DFT results

Compound & Symmetry & System & Theory & Remark & Result \\
\hline
InGaPAs & P3m1 & (10$\bar{1}$0) plane strained biaxially by +1.6%, remaining dimensions unchanged & GFN1-xTB (tight binding) & without LO-TO splitting & maximum zone-center phonon frequency (no LO-TO splitting) 357 cm^-1 \\
ZnInGaSnN$_4$ & Pm & - & mBJ & doubtful & hole effective mass (harmonic mean over directions) 0.936 m₀ \\
InSbSeTe$_2$ & C2/m & - & r2SCAN+D3(BJ) & - & lattice parameter a 20.24 Å; unit cell dimension b 4.152 Å; c lattice constant 7.303 Å; D$_{calc}$ 6.216 g/cm³; average nearest-neighbor distance 2.837 Å; angle between the a and c axes of the conventional cell 96.30 ° \\
In3BN2SbP & Cm & - & DFT (PBEsol) & without LO-TO splitting & maximum zone-center phonon frequency (no LO-TO splitting) 841 cm^-1 \\
HgNi & Pm$\bar{3}$m & (001) plane strained biaxially by -2.25%, remaining dimensions unchanged & DFT (LDA) & - & DOS near E$_F$ (about ±0.2 eV) 0.582 states/eV per atom; Fermi velocity averaged over the Fermi surface 5.701 10⁵ m/s \\
TaO2 & P42/mnm & on the lattice of VO2 & hybrid DFT (HSE06) & - & DOS near E$_F$ (about ±0.2 eV) 0.333 states/eV per atom \\
ScZn$_2$ & P6/mmm & - & DFT (PBEsol) & - & C13 52.52 GPa; C33 111.3 GPa; C44 53.26 GPa; direction-averaged ω$_p$ 5.629 eV; intraband plasma frequency ω$_p$ (E ∥ ab) 4.906 eV; intraband plasma energy for polarisation parallel to the c axis 6.850 eV \\
ZrMoSe$_4$ & P$\bar{6}$m2 & - & r2SCAN+rVV10 & - & minimum optical phonon frequency ω$_{min}$ at the Γ point (imaginary modes negative) 20.31 cm^-1 \\